First-principles data

According to HSE06 on r2SCAN+rVV10 geometries, an Y_Hf–V_O pair at the 180° domain wall lying in the (100) plane of the polar o-phase (Pca2₁) of HfO₂ (with the tetragonal pattern kept and the polar layers in register, charge +1, defect at (0, 0, 0) and (0.25, -0.25, -0.25) of the non-polar parent's cell, 3-fold O site, one defect per 51 Å² of wall, wall moving with oxygen staying in its cation tetrahedron) (remark: not checked against measurements; the wall slides freely from some places; the fixed cell favours places midway through a step; depends on the cell's width; uncorrected for its images' field, which can attract the wall) has an overall activation energy for the domain wall to cross the defect, easier direction of 0.710 eV and an Ea for domain-wall motion past the defect (overall, hard direction) of 0.916 eV.
At the r2SCAN on r2SCAN+rVV10 geometries level, V_O at the 180° (100) domain wall in orthorhombic Pca2_1 HfO₂ (with the tetragonal pattern kept and the polar layers in register, charge +2, defect at (0.25, 0.75, 0.25) of the non-polar parent's cell, 3-fold O site, one defect per 51 Å² of wall, wall moving with oxygen staying in its cation tetrahedron) (remark: not checked against measurements; the defect changes its form as the wall passes; a layer can be half reversed, so the wall's places are only nominal; the wall slides freely from some places; the fixed cell favours places midway through a step; depends on the cell's width; a well on the path isn't counted; uncorrected for its images' field, which can attract the wall) shows an overall activation energy for the domain wall to cross the defect, easier direction of 0.905 eV and an Ea for domain-wall motion past the defect (overall, hard direction) of 0.914 eV.
According to LDA on r2SCAN+rVV10 geometries, Al impurity replacing Hf at the 180° DW on (100) in the polar o-phase (Pca2_1) of HfO₂ (with the tetragonal pattern kept and the polar layers in register, charge -1, defect at (0.5, 0, 0.5) of the non-polar parent's cell, one defect per 51 Å² of wall, wall moving with oxygen staying in its cation tetrahedron) (remark: not checked against measurements; the wall slides freely from some places; the fixed cell favours places midway through a step; depends on the cell's width; uncorrected for its images' field, which can attract the wall) has an overall activation energy for the domain wall to cross the defect, easier direction of 0.804 eV and an Ea for domain-wall motion past the defect (overall, hard direction) of 0.807 eV.
According to LDA on r2SCAN+rVV10 geometries, an Gd_Hf–V_O pair at the 180° domain wall lying in the (010) plane of the polar o-phase (Pca2₁) of Hf₀.₅Zr₀.₅O₂ (with the tetragonal pattern kept and the polar layers in register, cations ordered in planes that alternate along c, charge +1, defect at (0, 0, 0) and (0.25, -0.25, 0.25) of the non-polar parent's cell, 3-fold O site, one defect per 53 Å² of wall, wall moving with oxygen staying in its cation tetrahedron) (remark: not checked against measurements; the wall slides freely from some places; a well on the path isn't counted; uncorrected for its images' field, which can attract the wall) has an overall activation energy for the domain wall to cross the defect, easier direction of 0.703 eV and an Ea for domain-wall motion past the defect (overall, hard direction) of 0.895 eV.
At the HSE06 on r2SCAN+rVV10 geometries level, two Sc atoms substituting for Al, paired, at the 180° domain wall on (101̄0) in wurtzite AlN (the zigzag inversion boundary IDB*, charge 0, defect at (0.333, 0.667, 0) and (-0.667, -0.333, 0) of the non-polar parent's cell, one defect per 93 Å² of wall, wall moving held flat) (remark: not checked against measurements) shows an overall activation energy for the domain wall to cross the defect, easier direction of 3.142 eV, an Ea for domain-wall motion past the defect (overall, hard direction) of 3.208 eV and a total barrier to moving the same area of domain wall with no defect present of 3.071 eV.
At the PBEsol on r2SCAN+rVV10 geometries level, Si in place of Hf at the 180° domain wall on (010) in polar orthorhombic (Pca21) Hf0.5Zr0.5O2 (with the tetragonal pattern kept and the polar layers in register, cations ordered in planes that alternate along c, at +1% biaxial strain across the polar axis, charge 0, defect at (0, 0, 0) of the non-polar parent's cell, one defect per 53 Å² of wall, wall moving with oxygen staying in its cation tetrahedron) (remark: not checked against measurements; the defect partly reverses its neighbours; the wall slides freely from some places) shows an overall activation energy for the domain wall to cross the defect, easier direction of 0.969 eV and an Ea for domain-wall motion past the defect (overall, hard direction) of 0.970 eV.
At the r2SCAN on r2SCAN+rVV10 geometries level, V_O at the 180° (010) domain wall in orthorhombic Pca2_1 Hf₀.₅Zr₀.₅O₂ (with the tetragonal pattern kept and the polar layers in register, cations ordered in planes that alternate along c, charge +2, defect at (0.25, 0.75, 0.25) of the non-polar parent's cell, 3-fold O site, one defect per 53 Å² of wall, wall moving with oxygen staying in its cation tetrahedron) (remark: not checked against measurements; the wall slides freely from some places; uncorrected for its images' field, which can attract the wall) shows an overall activation energy for the domain wall to cross the defect, easier direction of 0.660 eV and an Ea for domain-wall motion past the defect (overall, hard direction) of 0.673 eV.